formula & system & method & remark & relative weight of the soft mode in the phonon part of the permittivity (E ∥ b) \\
\hline
SrHfO3 (perovskite, 8 f.u. cell, 1 Y in place of Hf, 1 F in place of O) & most stable configuration found, fully relaxed, P1 symmetry, pseudocubic a ≤ b ≤ c & LDA & the same calculation in r2SCAN+rVV10 missed its lab check & 0.17 \\
Be-doped rock-salt MgO (2 Be replacing Mg in 16 formula units) & +2% equibiaxial strain in the (111) film plane, single quasirandom cell in space group P1, a ≤ b ≤ c in the pseudocubic frame & LDA & the same calculation in r2SCAN+rVV10 missed its lab check; r2SCAN+rVV10 missed a lab check of how strain shifts anatase's soft mode & 0.22 \\